Calculated properties

crystal & space group & experimental value & functional & remark & result \\
\hline
InGaAlAs3 & P3m1 & - & PBEsol & - & Hill-averaged shear modulus G$_{H}$ 34.43 GPa; Hill-averaged Young's modulus 87.91 GPa; C$_{11}$ 117.5 GPa; C$_{12}$ 42.65 GPa; C$_{13}$ 35.66 GPa; C$_{33}$ 127.4 GPa \\
ZB indium(III) phosphide & - & shear modulus = 33 GPa, Young's modulus = 89 GPa, C11 = 102.2 GPa (zinc blende, 300 K), C12 = 58 GPa (zincblende), C44 = 46 GPa (cubic ZnS structure), Poisson's ratio = 0.369 (zincblende, 300 K, stress and strain within {111} plane; derived from measured elastic constants, ultrasonic wave velocity) & PBEsol & - & Hill-averaged shear modulus G$_{H}$ 31.92 GPa; Hill-averaged Young's modulus 82.47 GPa; C$_{11}$ 93.04 GPa; C$_{12}$ 52.42 GPa; C$_{44}$ 43.23 GPa; Hill-averaged Poisson ratio 0.292 \\
YSc$_{2}$Al$_{2}$N$_{5}$ & R3m, rhombohedral & - & PET-OMAD-S (machine-learned potential) & - & Hill-averaged shear modulus G$_{H}$ 135.9 GPa; Hill-averaged Young's modulus 333.0 GPa; C$_{11}$ 403.5 GPa; C$_{12}$ 117.8 GPa; C$_{13}$ 78.71 GPa; C$_{33}$ 460.6 GPa \\
Y$_{2}$PN & P4/mmm, tetragonal & - & PBE & - & Hill-averaged shear modulus G$_{H}$ 77.83 GPa; Hill-averaged Young's modulus 187.4 GPa; mixing enthalpy with respect to Fm$\bar{3}$m YN and Fm$\bar{3}$m YP 326.9 meV per atom; Hill-averaged Poisson ratio 0.204; speed of sound (longitudinal, polycrystalline) 6.551 km s⁻¹; transverse acoustic velocity v$_{T}$ in polycrystalline form 3.996 km s⁻¹ \\
Sc3In4GaBAl3N12 & P3 & - & PET-OMat-S (machine-learned potential) & - & Hill-averaged shear modulus G$_{H}$ 67.89 GPa; Hill-averaged Young's modulus 177.0 GPa; Γ-point frequency of the computational cell's topmost phonon branch 743.6 1/cm; mixing enthalpy with respect to P31m Sc$_{3}$Ga$_{5}$BAl$_{3}$N$_{12}$ and P31m Sc$_{3}$In$_{5}$BAl$_{3}$N$_{12}$ -4.387 meV per atom; Hill-averaged Poisson ratio 0.303; speed of sound (longitudinal, polycrystalline) 6.960 km s⁻¹ \\
Mg$_{3}$Cu$_{5}$ & Amm2, orthorhombic & - & PET-MAD-S 1.6 (machine-learned potential) & - & Hill-averaged shear modulus G$_{H}$ 37.05 GPa; Hill-averaged Young's modulus 96.68 GPa \\
PdPt$_{3}$Se$_{8}$ & R$\bar{3}$, rhombohedral & - & MACE-MPA-0 (machine-learned potential) & - & Hill-averaged shear modulus G$_{H}$ 29.14 GPa; Hill-averaged Young's modulus 78.76 GPa; Γ-point frequency of the computational cell's topmost phonon branch 180.3 1/cm; mixing enthalpy with respect to Pa$\bar{3}$ PdSe$_{2}$ and Pa$\bar{3}$ PtSe$_{2}$ -2.002 meV per atom; Hill-averaged Poisson ratio 0.351; speed of sound (longitudinal, polycrystalline) 3.729 km s⁻¹ \\
AlGa$_{3}$Te$_{2}$Se$_{2}$ & P3m1, trigonal & - & PET-OMat-S+D3(BJ) (machine-learned potential) & - & Hill-averaged shear modulus G$_{H}$ 17.06 GPa; Hill-averaged Young's modulus 42.54 GPa; Γ-point frequency of the computational cell's topmost phonon branch 382.5 1/cm; mixing enthalpy with respect to P$\bar{6}$m2 Ga$_{2}$TeSe and P$\bar{6}$m2 Al$_{2}$TeSe -16.31 meV per atom \\
ferroelectric LN & - & shear modulus = 66.86 GPa (trigonal, single crystal, 298 K, Hill average of single-crystal constants, adiabatic, ultrasonic pulse), Young's modulus = 170 GPa, C11 = 203 GPa (single crystal, constant field), C12 = 53 GPa (trigonal, single crystal, 298 K), C13 = 74.9 GPa (single crystal, congruent composition), C33 = 245 GPa (single crystal, constant field) & PBEsol & - & Hill-averaged shear modulus G$_{H}$ 67.20 GPa; Hill-averaged Young's modulus 169.0 GPa; C$_{11}$ 202.4 GPa; C$_{12}$ 61.26 GPa; C$_{13}$ 71.52 GPa; C$_{33}$ 237.2 GPa \\
BaSrTiPbO$_{6}$ & Pmm2, orthorhombic & - & SevenNet-0 (machine-learned potential) & - & Hill-averaged shear modulus G$_{H}$ 51.38 GPa; Hill-averaged Young's modulus 129.5 GPa; Γ-point frequency of the computational cell's topmost phonon branch 688.2 1/cm; Hill-averaged Poisson ratio 0.261; speed of sound (longitudinal, polycrystalline) 4.950 km s⁻¹; transverse acoustic velocity v$_{T}$ in polycrystalline form 2.817 km s⁻¹ \\
GaAlNP & P3m1, trigonal & - & PET-OMat-S+D3(BJ) (machine-learned potential) & - & Hill-averaged shear modulus G$_{H}$ 53.52 GPa; Hill-averaged Young's modulus 137.8 GPa; C$_{11}$ 172.4 GPa; C$_{12}$ 62.04 GPa; C$_{13}$ 66.42 GPa; C$_{33}$ 253.9 GPa \\
In$_{3}$AlN$_{4}$ & Pm, monoclinic & - & PET-OMAD-S (machine-learned potential) & - & Hill-averaged shear modulus G$_{H}$ 62.84 GPa; Hill-averaged Young's modulus 164.7 GPa; Hill-averaged Poisson ratio 0.310; empirically predicted hardness H$_{V}$ 9.489 GPa; speed of sound (longitudinal, polycrystalline) 6.029 km s⁻¹; transverse acoustic velocity v$_{T}$ in polycrystalline form 3.162 km s⁻¹ \\
orthorhombic Mn2 O8 S1 Se1 & No. 38 & - & CHGNet 0.3.0 (machine-learned potential) & - & Hill-averaged shear modulus G$_{H}$ 18.83 GPa; Hill-averaged Young's modulus 49.01 GPa; Γ-point frequency of the computational cell's topmost phonon branch 1002 1/cm; mixing enthalpy with respect to Cmcm MnSO$_{4}$ and Cmcm MnSeO$_{4}$ 1.860 meV per atom; Hill-averaged Poisson ratio 0.301; speed of sound (longitudinal, polycrystalline) 4.268 km s⁻¹ \\
Zn$_{8}$S$_{6}$SeTe & Cm, monoclinic & - & SevenNet-l3i5+D3(BJ) (machine-learned potential) & - & Hill-averaged shear modulus G$_{H}$ 23.90 GPa; Hill-averaged Young's modulus 64.31 GPa; Hill-averaged Poisson ratio 0.345; speed of sound (longitudinal, polycrystalline) 4.707 km s⁻¹; transverse acoustic velocity v$_{T}$ in polycrystalline form 2.288 km s⁻¹; θ$_{D}$ from elastic constants 277.6 K \\
InGa$_{2}$AlSb$_{2}$As$_{2}$ & Cm, monoclinic & - & PBE & doubtful & Hill-averaged shear modulus G$_{H}$ 28.78 GPa; Hill-averaged Young's modulus 72.34 GPa; Hill-averaged Poisson ratio 0.257; empirically predicted hardness H$_{V}$ 4.345 GPa; speed of sound (longitudinal, polycrystalline) 4.215 km s⁻¹; transverse acoustic velocity v$_{T}$ in polycrystalline form 2.411 km s⁻¹ \\
Ta$_{2}$V$_{2}$C$_{3}$N & Fmm2, orthorhombic & - & MACE-MPA-0 (machine-learned potential) & - & Hill-averaged shear modulus G$_{H}$ 104.5 GPa; Hill-averaged Young's modulus 280.0 GPa; Γ-point frequency of the computational cell's topmost phonon branch 595.7 1/cm; mixing enthalpy with respect to Pmm2 TaVN$_{2}$ and Pmm2 TaVC$_{2}$ 28.76 meV per atom; Hill-averaged Poisson ratio 0.340; speed of sound (longitudinal, polycrystalline) 6.466 km s⁻¹ \\